formula & symmetry & method & result \\
\hline
Pd4AlSb & Pnma, #62 & DFT (r2SCAN) & unsigned quadrupole coupling constant (QCC) of Sb 158 MHz; highest nuclear quadrupole resonance frequency of antimony 45.7 MHz \\
Ti3Cu3N & Fd-3m, #227 & DFT (r2SCAN) & unsigned quadrupole coupling constant (QCC) of N 0.165 MHz; highest nuclear quadrupole resonance frequency of nitrogen 0.123 MHz \\
CoNi3Cu2 & P-3m1, #164 & DFT (r2SCAN) & unsigned quadrupole coupling constant (QCC) of Ni 6.72 MHz; highest nuclear quadrupole resonance frequency of nickel 3.53 MHz \\
VNi2Al5 & I4/mmm, #139 & DFT (r2SCAN) & unsigned quadrupole coupling constant (QCC) of Ni 7.00 MHz; highest nuclear quadrupole resonance frequency of nickel 3.50 MHz \\
Sr4CaSi3 & I4/mcm, #140 & DFT (r2SCAN) & unsigned quadrupole coupling constant (QCC) of Ca 4.84 MHz; highest nuclear quadrupole resonance frequency of calcium 1.04 MHz \\
Ti2Mn2Rh2GaAl & P-4m2, #115 & DFT (r2SCAN) & unsigned quadrupole coupling constant (QCC) of Al 1.62 MHz; highest nuclear quadrupole resonance frequency of aluminum 0.479 MHz \\
TlZnCrCl6 & P312, #149 & r²SCAN+U+rVV10 & unsigned quadrupole coupling constant (QCC) of Cl 21.5 MHz; highest nuclear quadrupole resonance frequency of chlorine 11.7 MHz \\
Na2CuPt2O6 & C2/m, #12 & r²SCAN+U & unsigned quadrupole coupling constant (QCC) of Cu 115 MHz; highest nuclear quadrupole resonance frequency of copper 57.7 MHz \\
BaLaNi10 & Pmmm, #47 & DFT (r2SCAN) & unsigned quadrupole coupling constant (QCC) of La 35.0 MHz; highest nuclear quadrupole resonance frequency of lanthanum 7.48 MHz \\
CaZnH4 & Cmcm, #63 & DFT (r2SCAN) & unsigned quadrupole coupling constant (QCC) of Zn 10.0 MHz; highest nuclear quadrupole resonance frequency of zinc 2.69 MHz \\
La2ScAu3Ga4 & P-4m2, #115 & DFT (r2SCAN) & unsigned quadrupole coupling constant (QCC) of Sc 4.44 MHz; highest nuclear quadrupole resonance frequency of scandium 0.950 MHz \\
LiInPaSe3 & P21/m, #11 & r²SCAN+rVV10 & unsigned quadrupole coupling constant (QCC) of In 46.0 MHz; highest nuclear quadrupole resonance frequency of indium 7.01 MHz \\
PbFePuO6 & P-31c, #163 & r²SCAN+U & unsigned quadrupole coupling constant (QCC) of O 2.89 MHz; highest nuclear quadrupole resonance frequency of oxygen 0.791 MHz \\
Rb4LiCu3F12 & I4/mmm, #139 & DFT (r2SCAN) & unsigned quadrupole coupling constant (QCC) of Li 0.106 MHz; highest nuclear quadrupole resonance frequency of lithium 0.053 MHz \\
SrCu2SbAs & P4/nmm, #129 & DFT (r2SCAN) & unsigned quadrupole coupling constant (QCC) of Sb 11.7 MHz; highest nuclear quadrupole resonance frequency of antimony 3.50 MHz; electric field gradient (EFG) V_zz at arsenic nuclei -18.3 ×10²¹ V/m²; electric field gradient asymmetry η at the arsenic nucleus 0.00; unsigned quadrupole coupling constant (QCC) of As 138 MHz; highest nuclear quadrupole resonance frequency of arsenic 68.9 MHz \\
ScTiAg4 & P4/mmm, #123 & DFT (r2SCAN) & unsigned quadrupole coupling constant (QCC) of Ti 12.7 MHz; highest nuclear quadrupole resonance frequency of titanium 2.72 MHz \\
Sr6NiRu2O12 & C2/m, #12 & r²SCAN+U & unsigned quadrupole coupling constant (QCC) of Ru 8.92 MHz; highest nuclear quadrupole resonance frequency of ruthenium 2.39 MHz \\
MgO2 & Pa-3 & DFT (r2SCAN) & unsigned quadrupole coupling constant (QCC) of O 18.7 MHz; highest nuclear quadrupole resonance frequency of oxygen 5.61 MHz \\
C12H14BiBr5N2 & P21/c, #14 & r²SCAN+rVV10 & unsigned quadrupole coupling constant (QCC) of Bi 273 MHz; highest nuclear quadrupole resonance frequency of bismuth 45.3 MHz \\
NaCoGaF6 & P-31c & r²SCAN+U & unsigned quadrupole coupling constant (QCC) of Co 98.1 MHz; highest nuclear quadrupole resonance frequency of cobalt 21.0 MHz; electric field gradient (EFG) V_zz at gallium nuclei 1.76 ×10²¹ V/m²; electric field gradient asymmetry η at the gallium nucleus 0.00; unsigned quadrupole coupling constant (QCC) of Ga 7.29 MHz; highest nuclear quadrupole resonance frequency of gallium 3.65 MHz \\
K2MgZnF6 & P4/mmm, #123 & DFT (r2SCAN) & unsigned quadrupole coupling constant (QCC) of Mg 0.813 MHz; highest nuclear quadrupole resonance frequency of magnesium 0.244 MHz; electric field gradient (EFG) V_zz at zinc nuclei -0.40 ×10²¹ V/m²; electric field gradient asymmetry η at the zinc nucleus 0.00; unsigned quadrupole coupling constant (QCC) of Zn 1.18 MHz; highest nuclear quadrupole resonance frequency of zinc 0.355 MHz \\
SrRuO4 & I41/a & DFT (r2SCAN) & unsigned quadrupole coupling constant (QCC) of Ru 55.1 MHz; highest nuclear quadrupole resonance frequency of ruthenium 16.5 MHz; electric field gradient (EFG) V_zz at oxygen nuclei 10.0 ×10²¹ V/m²; electric field gradient asymmetry η at the oxygen nucleus 0.11; unsigned quadrupole coupling constant (QCC) of O 6.21 MHz; highest nuclear quadrupole resonance frequency of oxygen 1.86 MHz \\
Mn2FeGeN & P4/mmm & DFT (r2SCAN) & unsigned quadrupole coupling constant (QCC) of N 0.280 MHz; highest nuclear quadrupole resonance frequency of nitrogen 0.247 MHz \\
SrMnN2 & P21/c, #14 & DFT (r2SCAN) & unsigned quadrupole coupling constant (QCC) of Mn 29.0 MHz; highest nuclear quadrupole resonance frequency of manganese 7.89 MHz \\
Nb2IrZn & Pmmm & DFT (r2SCAN) & unsigned quadrupole coupling constant (QCC) of Zn 11.1 MHz; highest nuclear quadrupole resonance frequency of zinc 3.19 MHz \\
Ca3PtIn3Ge2 & P-62m, #189 & DFT (r2SCAN) & unsigned quadrupole coupling constant (QCC) of In 185 MHz; highest nuclear quadrupole resonance frequency of indium 30.4 MHz; electric field gradient (EFG) V_zz at germanium nuclei -14.4 ×10²¹ V/m²; electric field gradient asymmetry η at the germanium nucleus 0.00; unsigned quadrupole coupling constant (QCC) of Ge 68.2 MHz; highest nuclear quadrupole resonance frequency of germanium 11.4 MHz \\
strontium pyrotantalate & C2/m, #12 & DFT (r2SCAN) & unsigned quadrupole coupling constant (QCC) of Ta 1381 MHz; highest nuclear quadrupole resonance frequency of tantalum 295 MHz \\
Mn2Fe4Ge2C & Fmmm, #69 & DFT (r2SCAN) & unsigned quadrupole coupling constant (QCC) of Ge 17.5 MHz; highest nuclear quadrupole resonance frequency of germanium 2.83 MHz; electric field gradient (EFG) V_zz at carbon nuclei -0.29 ×10²¹ V/m²; electric field gradient asymmetry η at the carbon nucleus 0.68 \\
Zr6Sb2N & C2/m, #12 & DFT (r2SCAN) & unsigned quadrupole coupling constant (QCC) of N 0.506 MHz; highest nuclear quadrupole resonance frequency of nitrogen 0.433 MHz \\
Pt2CuAl & P4/mmm, #123 & DFT (r2SCAN) & unsigned quadrupole coupling constant (QCC) of Al 1.30 MHz; highest nuclear quadrupole resonance frequency of aluminum 0.391 MHz \\
Ta2VAu2 & I4/mmm, #139 & DFT (r2SCAN) & unsigned quadrupole coupling constant (QCC) of V 3.81 MHz; highest nuclear quadrupole resonance frequency of vanadium 0.817 MHz \\
Na2CeTiCl8 & P2/m, #10 & r²SCAN+U+rVV10 & unsigned quadrupole coupling constant (QCC) of Ti 29.2 MHz; highest nuclear quadrupole resonance frequency of titanium 6.25 MHz \\